DFT results

| compound | space group | system | functional | theoretical Eg [eV] | measured |
|---|---|---|---|---|---|
| GaAlN2 | Pmmn | - | hybrid DFT (HSE06) | 3.52 | - |
| NaLiBe2As2 | P-3m1 | on the lattice of NaLiBe2P2 | DFT-PBEsol | 1.09 | - |
| Nb2VAlN2 | Imm2 | - | HISS | 0.00 | - |
| ZrSSe | P2_1/m | +1.5% biaxial strain in the (100) plane, other dimensions held | r2SCAN+D3(BJ) | 0.95 | ZrSSe (P-3m1): band gap 1.46 eV (single crystal, n-type, approximate) |
| CsRbCaClI3 | Imm2 | - | DD-RSH-CAM | 6.54 | - |
| sodium hexachlorozirconate (Na2ZrCl6) | R-3 | - | DFT (LDA) | 3.42 | - |
| In2Ga2AsP2Sb | P2 | - | DFT (LDA) | 0.00 | - |
| ScGa2AlN4 | Pmm2 | +2% uniaxial strain along [100] | HSE12s | 3.85 | - |
| Ti2HfRh3 | P4/mmm | on the lattice of Ti2NbRh3 | DFT-PBEsol | 0.00 | - |
| Rb3CuI2 | Immm | on the lattice of Rb3AuI2 | HSE03 | 2.52 | - |
| Ta2Sn2S7Se | P3m1 | +1.5% uniaxial strain along [11-20], other dimensions held | HSE06+D3(BJ) | 0.00 | - |
| germanium dioxide (GeO2) | Ima2 | - | CAM-B3LYP | 8.86 | GeO2 (rutile, P42/mnm): band gap 4.68 eV |
| tetragonal molybdenum dioxide | - | +1.2% shear strain between [110] and [001] | optB88-vdW | 0.00 | - |
| YHBrI | P6_3mc | at 1 GPa | evGW@r2SCAN | 5.36 | - |
| half-Heusler TiPtGe | F-43m | -0.8% biaxial strain in the (001) plane | GW (G0W0@PBE) | 1.25 | - |
| Rb3SbSe4 | I-43m | - | vdW-DF2 | 0.88 | - |